PBEsol+D3(BJ) run on Cd8SeSTe6 [Pm] (remark: doubtful: it includes the strain energy of another functional's geometry) finished: mixing enthalpy with respect to R3m Cd4STe3 and R3m Cd4SeTe3 = -0.811 meV/atom